Calculated properties

Crystal & Space group & Case & Theory & Remark & Result \\
\hline
3R-tantalum disulphide & - & 2D sheet, N = 3 layers & PBE+rVV10L & - & density of states within about 0.2 eV of the Fermi level 0.744 states/eV per atom \\
SnBiSbS4 & R3m & sheet, 1 layer & r2SCAN+rVV10 & doubtful: it includes the strain energy of another functional's geometry & formation energy -0.37 eV per atom \\
platinum digermanide & Pnnm, orthorhombic & (010) surface, slab thickness = 12.4 Å & DFT (PBE) & - & surface energy 1.07 J/m² \\
Ga2Al3 & Immm & neutral H interstitial, 35-atom cell, Al-rich & SevenNet-l3i5 (machine-learned potential) & doubtful: it relaxed to a cell whose proportions differ from the given one's by over 8% & formation energy 0.15 eV \\
KRbSn$_{2}$O$_{3}$ & R$\bar{3}$m, rhombohedral & - & PBE+D3(BJ) & - & hole mass (harmonic mean over directions) 0.214 m_e; highest zone-centre vibration of the computed cell 678.4 cm⁻¹ \\
Y$_{2}$GeI$_{2}$ & R$\bar{3}$m, rhombohedral & neutral iodine vacancy ($\mathrm{V_{I}}$), 35-atom cell, chemical potentials of the pure elements & r2SCAN+D3(BJ) & doubtful: it includes the strain energy of another functional's geometry & formation energy 3.47 eV \\
PbSiGe$_{2}$ & R3m, rhombohedral & neutral lead vacancy ($\mathrm{V_{Pb}}$), supercell of 28 atoms & DFT-LDA & - & density of states within about 0.4 eV of the Fermi level 0.288 states/eV per atom \\
Ge$_{3}$Si$_{3}$C$_{2}$ & P3m1, trigonal & aluminum-for-silicon substitution ($\mathrm{Al_{Si}}$) (site 2 of 3), 1 in every 12 substituted & DFT (PBEsol) & - & density of states within about 0.4 eV of the Fermi level 0.216 states/eV per atom \\